Calculated properties

| formula | space group | method | net magnetic moment μ [μB per atom] |
|---|---|---|---|
| orthorhombic B₂CN | Amm2 | r²SCAN | 0.00 |
| orthorhombic LiAg₂PO₄ | Pmn2₁ | HSE06 | 0.00 |
| cubic Li₂Zn₃O₄ | I4̄3m | r²SCAN | 0.00 |
| orthorhombic AlNOF₄ | Pbcm | r2SCAN+rVV10 | 0.00 |